Formula; Space group; System; Method; Remark; CBM effective mass [m_e]
monoclinic C30H18; P21/c, monoclinic; -; r2SCAN+D3(BJ); doubtful; 2.38
monoclinic C2H5F6N2Bi; P21/c, monoclinic; -; rVV10; -; 2.13
rhombohedral Li3SbSSe3; R3m, rhombohedral; -; r2SCAN; -; 0.65
monoclinic GeClBr; C2/m, monoclinic; -; TASK; -; 0.58
orthorhombic InGaSSe; Pmn21, orthorhombic; under biaxial strain of -2% in the (001) plane; PBEsol; doubtful: it relaxed to a cell whose proportions differ from the given one's by over 8%; 0.19
HP1-silicon(IV) sulfide; -; under +1.2% shear between [010] and [100]; r2SCAN+rVV10; -; 0.65
triclinic Al2Si4Se11; P-1, triclinic; -; HSE06+D3; doubtful; 0.76
KSbCl4; C2/m; -; r2SCAN+D3(BJ); doubtful; 0.79
tetragonal beryllium copper aluminum telluride Be2CuAlTe4; I-42m, tetragonal; -; PBEsol; -; 0.38
monoclinic In3AlP3As; Cm, monoclinic; under biaxial strain of -1.2% in the (010) plane; PBEsol; -; 0.08
orthorhombic ordered SnSe0.5Te0.5; Pmn21, orthorhombic; -; TASK; -; 0.23
tetragonal KHBr2; I4/mcm, tetragonal; under +4.5% shear between [001] and [100]; PBEsol; -; 0.34
trigonal K6OSe2; P-3m1, trigonal; -; TASK; -; 0.45
C4H5BrClN3; P-1; at 0.5 GPa; LDA; -; 3.72
tetragonal cadmium copper iodide CdCu2I4; I-42m, tetragonal; -; GFN1-xTB (tight binding); -; 0.33
monoclinic Pb3Ge5Se2Te6; Cm, monoclinic; under uniaxial strain of +0.5% in the [100] direction; LAK; -; 0.42
rhombohedral indium thallium chloride InTlCl6; R-3, rhombohedral; -; r2SCAN; -; 0.47
trigonal lithium silver thallium selenide LiAg2TlSe2; P-3m1, trigonal; -; HSE06; -; 0.11
BaSrLaBiO6; Cm; -; mBJ; -; 0.58
vacancy-ordered double perovskite cesium hexabromotellurate(IV); -; under uniaxial strain of -0.75% in the [001] direction; HSE06; -; 0.48
CO2; Pa-3; at 6 GPa; HSE06+D3; -; 0.80
monoclinic iridium gold sulfide IrAuS4; P2/m, monoclinic; under biaxial strain of +0.75% in the (001) plane; PBEsol; -; 0.41
Pb4Sn4SeTe7; R3m; -; PBEsol; doubtful: the gap is so narrow that the bands may be inverted; 0.11
Rb5AgAs2; R-3m; -; PBEsol+D3(BJ); -; 0.19